Calculated properties

(11-20) zeta-Ti4N3 surface, 4.5 Å film
functional: optPBE-vdW
work function: 3.44 eV

orthorhombic LaNi2Al5 in No. 71
functional: DFT (PBEsol)
density of states within about 0.4 eV of the Fermi level: 0.355 states/eV per atom